First-principles data

* SiC in P6_3mc, Si knock-on, 4H stacking, 192-atom box at 0 K, recoil from one of the crystallographically distinct sites, bound to 4 carbon atoms, knock-on direction tilted about 3° from [000-1] and 68° from aiming at a bonded neighbour, with the C atom 3.1 Å ahead lying 0.2 Å off the recoil line: r2SCAN molecular dynamics maximum displacement of the primary knock-on atom after a recoil of 11.9 eV 1.55 Å, maximum displacement of the primary knock-on atom after a recoil of 14.3 eV 1.64 Å, maximum displacement of the primary knock-on atom after a recoil of 17.2 eV 1.73 Å, maximum displacement of the primary knock-on atom after a recoil of 20.6 eV 1.83 Å, maximum displacement of the primary knock-on atom after a recoil of 24.8 eV 1.92 Å, maximum displacement of the primary knock-on atom after a recoil of 29.7 eV 2.03 Å
* a-SiO2 surface, F surface density 4.1 nm⁻², etch step (*O)2SiF2 + CF3(g) → (*O)SiF2• + *OCF3 (CF3• breaking the Si-O back bond, from the O side; once the site has reacted with 1 HF), initial Si site coordination: 2 F at 1.56/1.57 Å + 2 O at 1.60/1.60 Å, A_cell = 1.45 nm²: r2SCAN+rVV10 (remark: not checked against measurements; a structure isn't fully relaxed; one patch of a glass that a learned potential made; one site of one small amorphous model; the surface is metastable, as it has a lower form) binding energy of the reactant on the surface before reaction (negative if bound) -0.35 eV, reaction energy from the separated reactants to the product 0.97 eV
* Ga-Zn-O in the amorphous phase (Ga:Zn at. ratio 5:1), O atom (neighbours Ga at 1.84 Å (which has 4 O), Ga at 1.84 Å (4 O), Zn at 2.06 Å (4 O); 2.35 Å from the defect) at an O vacancy (charge +2; the missing O was bonded to 3 Ga and 1 Zn; nearest metals Zn at 2.3 Å, Ga at 2.4 Å, Ga at 2.5 Å, Ga at 2.6 Å and Ga at 3.2 Å), spectral broadening 1 eV, measured ZnO peak used as the energy calibration standard: r2SCAN with a full core hole (remark: not checked against measurements; a learned potential made the glass; includes a lasting rearrangement of the glass) maximum cross-section σ_max of the 1st of 3 O K-edge absorption peaks 1.04 Mb, oxygen K-edge photoabsorption cross section at peak 2 of 3 1.21 Mb, O K-edge absorption cross section at the 3rd of 3 peaks 0.40 Mb
* monoclinic ZrO2 in P21/c, Al on Zr's site next to Ga on Zr's site, charge -1, spin 1/2, about C1 symmetry, nucleus: Ga with 4 O at 1.91 to 1.93 Å, part of the defect, 2.69 Å from the atom with the most spin: HSE06 (remark: this charge is never the stable one; the isotropic part lacks core polarization) isotropic hyperfine parameter a(⁶⁹Ga) -32.8 MHz, dipolar hyperfine coupling T(⁶⁹Ga) (A∥ = A_iso + 2T) -0.52 MHz
* the aqueous cleavage of the Si-Si bond of SiF3-Si(OH)3 (a cluster model of silicon) by OH⁻, 3 further explicit waters, etchant at 1 mol/L, associative path: LC-ωPBE-D3(BJ)/SMD//B3LYP-D4 (remark: this method missed its lab check) G_rel of the reactant complex (RC) at 25 °C, with the infinitely separated reactants set to zero -27.3 kJ/mol, Gibbs free energy of the first transition state (Si-O bond formation and 2 H transfers) relative to the separated reactants at 25 °C -13.5 kJ/mol, G(adduct intermediate) − G(separated reactants) at 25 °C -73.6 kJ/mol, Gibbs free energy of TS2 (Si–Si cleavage and H transfer) relative to the separated reactants at 25 °C 37.0 kJ/mol, Gibbs free energy change from the separated reactants to the product complex at 25 °C -195.6 kJ/mol
* Al(Me-amd)(C2H5)(ads) → Al(C2H5)(ads) + Me-amd(ads) on Al-terminated NiAl(100), Me-amd: N,N'-dimethylacetamidinate: rev-vdW-DF2 d_TS(Al-N), breaking bond 2.54 Å, magnitude of the imaginary vibrational wavenumber at the saddle point, slab kept rigid 79 1/cm, ZPE correction to the forward barrier 0.02 eV
* Si, zinc–tellurium defect pair (Zn_Si–Te_Si), charge +1, spin 1/2, about Cs symmetry, nucleus: Si with 3 Si at 2.32 to 2.36 Å and 1 Zn at 2.39 Å, with the most spin, mean of 2 alike: PBEsol on HSE06 geometries (remark: probably depends on the cell's size) net spin within the atom's Voronoi cell 0.086 electrons
* beta-ZrF4 (100), ligand transfer F* + Al(CH3)3 → CH3* + AlF(CH3)2, which hands CH3 to a top Zr atom (originally bonded to 6 F; already with 1 CH3 in place of as many F), 1.54 nm² supercell: r2SCAN+rVV10 (remark: not checked against measurements) binding energy of the reactant on the surface before reaction (negative if bound) -1.16 eV, energy of reaction from the isolated reactants to the adsorbed products, without desorption -0.75 eV, ΔE (separated reactants → separated products, most stable surface structure found) 0.45 eV
* 3C-SiC:S (F-43m, 1.56% of Si sites, [S] = 7.6×10²⁰ cm⁻³), periodic doping, neutral charge state, lattice vectors held at pristine r2SCAN values, -43m symmetry at the dopant, SOC off: r²SCAN (remark: the same calculation in HSE06 missed its lab check; another form is close in energy, and other methods may prefer it) rigid-band electron optical effective mass of the undoped host at equal carrier density 0.372 mₑ, unscreened plasma energy E_p for an equal density of conduction electrons in the frozen band structure of the undoped crystal 2.37 eV
* reaction AlH3(N(CH3)3)* → AlH2(N(CH3)3)* + H* on Al/Co-terminated CoAl(110) precovered with 3.3 PF3 per nm², supercell area of 0.91 nm²: rev-vdW-DF2 (remark: this method missed its lab check on clean surfaces' barriers) energy barrier for the surface reaction from the adsorbed initial state 0.03 eV, transition-state energy referenced to the vapour-phase reactant -3.41 eV, transition-state energy relative to that on the clean surface, both referenced to the gas phase 0.00 eV
* gaseous TaF5(NMe3), name: pentafluoro(trimethylamine)tantalum: G0W0@ωB97X-D3(BJ)//ωB97X-D3(BJ) (remark: not checked against measurements) ionization energy of occupied level 19, counted from the highest, degenerate levels grouped 18.0 eV, ionization energy of occupied level 20, counted from the highest, degenerate levels grouped 21.2 eV, ionization energy of occupied level 21, counted from the highest, degenerate levels grouped 24.1 eV, ionization energy of occupied level 22, counted from the highest, degenerate levels grouped 30.1 eV, ionization energy of occupied level 23, counted from the highest, degenerate levels grouped 35.5 eV, ionization energy of occupied level 24, counted from the highest, degenerate levels grouped 36.3 eV
* a-Si3N4 slab carrying 4.3 F and 4.3 NH per nm² of surface, etch step (*N)2(*NH)SiF + CHF3(g) → (*N)2SiF2 + *NH(CHF2) (CHF3 breaking the Si-N back bond (to *NH)), fourfold-coordinated Si, initially 1.59 Å from F and 1.69/1.80/1.84 Å from its N neighbors, 1.69 Å bond dissociates, 1.16 nm² simulation cell: r2SCAN+rVV10 (remark: not checked against measurements; one patch of a glass that a learned potential made; one site of one small amorphous model; other bonds change too; the surface is metastable, as it has a lower form) reaction energy at the most favourable site found (product relative to separated reactants) 1.43 eV
* a (100) superlattice of anatase TiO2 and ZrO2, 3 and 1 cation planes in turn, stress-free, space group P21/m, the ideal anatase cell's axes, single domain at 0 K and fixed strain: LDA (remark: the same calculation in r2SCAN+rVV10 missed its lab check) smallest principal static dielectric constant ε_s,min 24.4, principal static dielectric constant ε_2 (ε_1 ≤ ε_2 ≤ ε_3) 50.5, maximum static dielectric eigenvalue ε_max 76.3
* amorphous In-Ga-Zn-O (In:Ga:Zn = 1:1:2), 12 O atoms (those within 4 Å of the defect) at an O vacancy (charge +2; the missing O was bonded to 1 Ga and 3 Zn; nearest metals Zn at 1.7 Å, Zn at 2.4 Å, Ga at 2.4 Å, Zn at 3.0 Å and Ga at 3.3 Å): r²SCAN (remark: not checked against measurements; a learned potential made the glass; includes a lasting rearrangement of the glass; without the cell's charged background, about 0.2 eV higher per unit of positive charge) mean initial-state O 1s core-level shift (CLS) in binding energy vs. the same atoms without the defect 0.09 eV
* α-Al2O3 in R-3c, N on O's site, net spin 0 μB at charge +1 and 1 μB at charge 0: HSE06 + one-dimensional multiphonon theory (remark: the spin is unsure; a lower electronic state was found; one vibration describes it poorly; from an extrapolated curve; other routes probably dominate; such values missed their lab check badly, and real capture can be far faster) electron capture cross-section σ_n at 300 K via direct multiphonon emission, defect charge q = +1 before capture 2.9e-15 cm², electron capture cross-section σ_n at 150 K via direct multiphonon emission, defect charge q = +1 before capture 4e-15 cm², electron capture cross-section σ_n at 450 K via direct multiphonon emission, defect charge q = +1 before capture 3.3e-15 cm², nonradiative electron capture coefficient at 300 K, direct multiphonon emission, for a center initially in charge state +1 5.5e-08 cm³/s, activation energy of the electron capture cross-section near 300 K, charge state +1 0.00 eV
* O vacancy with added S near the interface of HfO2/SiO2 on Si0.75Ge0.25(001) strained to Si, in a-SiO2, 0.1 Å from Si0.75Ge0.25/SiO2 interface 1 at the top Si0.75Ge0.25(001) surface: r²SCAN (remark: one site in one model; not checked against measurements) binding energy of S relative to a free S atom (positive if bound), charge state 0 before and after binding 3.86 eV, binding energy with respect to free atomic sulfur (positive if favorable) for a Fermi level at the Si0.75Ge0.25 valence band edge 3.86 eV, binding energy with respect to free atomic sulfur for a mid-gap Fermi level in Si0.75Ge0.25 (positive means favourable) 3.86 eV, S binding energy E_b (free-atom reference, positive if bound, E_F at the Si0.75Ge0.25 CBM) 3.86 eV
* amorphous In-Ga-Zn oxide (In:Ga:Zn = 2:1:2), Zn atom (bonded to 4 O at 1.98 to 2.11 Å), defect-free, quenched sample 6: r²SCAN (remark: such values missed their lab check; a learned potential made the glass) C_Q(⁶⁷Zn) 26.1 MHz, quadrupolar asymmetry parameter η_Q 0.11
* In-Ga-O in the amorphous phase (In:Ga at. ratio 3:1), O atom (bonded to 4 In; 3.51 Å from the defect) at an O vacancy with one H 3.7 Å away (charge -1; as H on metal; the missing O was bonded to 2 In and 1 Ga; the metals nearest to the vacant site are In at 2.0 Å, In at 2.0 Å, In at 3.4 Å, In at 3.4 Å and In at 3.5 Å): r²SCAN (remark: not checked against measurements; a learned potential made the glass; metals trap two of the electrons, and in HSE06 such forms are almost never as stable as charge +1; without the cell's charged background, about 0.2 eV higher per unit of positive charge; with the core hole its sign may differ) O 1s binding energy shift without final-state effects, relative to the O average in the defect-free film 0.48 eV, initial-state contribution to the O 1s binding energy shift, referenced to the same atom with no defect present 0.06 eV
* monoclinic HfO2(001) film on an amorphous SiO2 substrate, O atom (bonded to 1 H at 0.96 Å and 2 Hf at 2.12 to 2.16 Å; bonded to the added H; 0.2 Å into the monoclinic HfO2 from the interface) at an O vacancy with added 2 H (charge +4; 0.1 Å into the amorphous SiO2 from the interface) in a stack: HSE06 ΔSCF (remark: atoms' shifts narrowly missed their lab check; one small model of the interface; the passivant doesn't stay bonded at the defect) XPS binding-energy shift of O 1s from the same atom's defect-free value 4.08 eV
* Ga-Zn-O in the amorphous phase (Ga:Zn at. ratio 1:1), O atom (bonded to 2 Ga and 2 Zn; 3.10 Å from the defect) at an O vacancy holding two H (charge +2; as one H on metal and a hydroxyl; the missing O was bonded to 2 Ga and 1 Zn; nearest metals Ga at 1.7 Å, Ga at 1.9 Å, Zn at 2.3 Å, Zn at 2.7 Å and Ga at 3.4 Å): HSE06 on r2SCAN geometries (remark: such values missed their lab check; a learned potential made the glass; the sign means little, as η is near 1) ¹⁷O quadrupolar coupling constant C_Q -2.88 MHz
* wurtzite AlN co-doped with Be (25% of cation sites) and Ge (25% of cation sites), σ = 0, Al24Be12Ge12N48 SQS (one configuration), homogeneous P reversal, wurtzite → h-BN-like → inverted wurtzite: PBEsol (remark: not checked against measurements) polarization reversal barrier 341.7 meV per formula unit, ΔE between final and initial polarization states, E_final − E_initial, with dopants kept on their original sites 7.1 meV per formula unit, spontaneous polarisation along c, taken as half the switched charge 143.1 μC/cm2
* Mo3Al in Pm-3n, rhenium diffusing by the vacancy mechanism, on the Mo sublattice, in a pair with one Mo vacancy: r²SCAN Q_Bader(Re), lowest-energy state -1.75 e, local magnetic moment on Re in the most stable configuration 0 Bohr magnetons, defect relaxation volume in the ground state -5.5 Å^3, shortest Re-Mo distance in the lowest-energy state 2.48 Å, shortest Re-Al distance in the lowest-energy state 2.72 Å
* Al(CH3CH(CH2)CH3)3F* → Al(CH3CH(CH2)CH3)3* + F* on the Al/Ru-terminated RuAl(110) surface: optB88-vdW//rev-vdW-DF2 (remark: the same calculation in rev-vdW-DF2 missed its lab check) energy barrier for the surface reaction from the adsorbed initial state 0.71 eV
* initially bare tetragonal SrTiO3(001), SrO-ended, after adsorbing 5.0 HCl per nm², 1.21 nm² cell: HSE06//r2SCAN+rVV10 (remark: a rebuilt layer, which a real surface needn't reach) modification-induced vacuum level shift, measured against the potential deep inside the slab 2.67 eV
* non-crystalline Sc2O3, one Ar atom, at one cell's bottleneck, in a ring of 4 Sc and 4 O atoms, centred 1.71 Å from the nearest atom of the undisturbed glass, closest contact Ar to O 2.35 Å: PBE0-D3(BJ) on r2SCAN+rVV10 geometries (remark: not checked against measurements; a learned potential made the glass; bonds of the glass change; a lower path may be missing) activation energy for permeation, from the gas phase to the top of the easiest path through the glass 4.85 eV, migration barrier from the lowest-energy site to the highest saddle point on the most favorable path through the glass 2.44 eV
* the reaction HI* → H* + I* on Co/Si-terminated CoSi2(110): harmonic transition-state theory on r2SCAN+rVV10//rev-vdW-DF2 (remark: the same calculation in rev-vdW-DF2 missed its lab check on barriers) log₁₀ of the forward rate constant k_f (s⁻¹) at 200 °C 12.1, log₁₀ of the forward rate constant k_f (s⁻¹) at 300 °C 12.2, log₁₀ of the forward rate constant k_f (s⁻¹) at 400 °C 12.3, log10 of the backward rate constant in site⁻¹ s⁻¹ at 300 °C and unit coverages -0.3, log10 of the fraction of gas-phase collisions with the surface that lead to reaction at 300 °C 0.0
* zinc-blende GaP in F-43m, Cd on Ga's site next to O on P's site, charge -1, spin 1/2, about C3v symmetry, nucleus: Ga with 4 P at 2.36 to 2.37 Å, 3.99 Å from the atom with the most spin, mean of 3 alike: r2SCAN on HSE06 geometries (remark: this charge is never the stable one; probably depends on the cell's size; rough, as it's sensitive to the k-mesh; the isotropic part lacks core polarization; in a test radical the isotropic part was over 25% off the all-electron value) isotropic hyperfine parameter a(⁶⁹Ga) 30.6 MHz, dipolar hyperfine coupling T(⁶⁹Ga) (A∥ = A_iso + 2T) 1.48 MHz
* WCl6(ads) → WCl5(ads) + Cl(ads) on tetragonal WSi2(112) (Si termination, Cl precoverage 6.4 nm⁻²), supercell area of 1.24 nm²: rev-vdW-DF2 (remark: the layer has a lower arrangement that the search missed; the barrier may be too high, as the path starts above the reactants' lowest state; the surface itself rearranges; the layer rearranges into a higher form than its reference, and a lower one may exist; may include a further rebuilding of the surface) d_TS(W-Cl), breaking bond 3.05 Å, magnitude of the imaginary vibrational wavenumber at the saddle point, slab kept rigid 23 1/cm, Q_ads^TS (Bader, net) -0.99 e, ZPE correction to the forward barrier -0.01 eV
* gas-phase dissociative electron attachment e⁻ + MoCl4(NCMe) → MoCl3(NCMe)⁻ (rearranged) + Cl, NCMe: acetonitrile: PBE0-D3(BJ)//ωB97X-D3(BJ) (remark: not checked against measurements) 0 K thermochemical threshold energy 0.89 eV
* a Si vacancy near the interface of Si3N4 on Si(111), 1.7 Å into the Si from interface 1, at a site bonded to 4 Si: r²SCAN (remark: one site in one model; the defect moves or rebonds away from this site; the same calculation in HSE06 missed its lab check) U_eff (q = +1) -0.68 eV, U_eff (q = 0) 2.83 eV, U_eff (q = -1) -1.04 eV
* the aqueous cleavage of the Si-N bond of Si(NH2)3-NH2 (a cluster model of silicon nitride) by OH⁻, 1 further explicit water, etchant at 1 mol/L, associative path: ωB97M-V/C-PCM//B3LYP-D4 (remark: this method missed its lab check; a structure keeps a stray imaginary mode; with so few waters the separated reactants lie too high, so the etchant seems too reactive) G_rel of the reactant complex (RC) at 25 °C, with the infinitely separated reactants set to zero 29.7 kJ/mol
* Ir(100) slab with an AlF adsorbate layer, supercell area of 1.19 nm²: RPBE//rev-vdW-DF2 (remark: not checked against measurements) mean energy of adsorption per adsorbed species at 0.8 nm⁻² (more negative = stronger binding, zero = unbound) -3.65 eV, mean energy of adsorption per adsorbed species at 3.4 nm⁻² (more negative = stronger binding, zero = unbound) -3.75 eV, mean energy of adsorption per adsorbed species at 6.7 nm⁻² (more negative = stronger binding, zero = unbound) -3.76 eV, mean energy of adsorption per adsorbed species at 8.4 nm⁻² (more negative = stronger binding, zero = unbound) -3.68 eV, mean energy of adsorption per adsorbed species at 10.1 nm⁻² (more negative = stronger binding, zero = unbound) -3.56 eV, mean energy of adsorption per adsorbed species at 11.8 nm⁻² (more negative = stronger binding, zero = unbound) -3.38 eV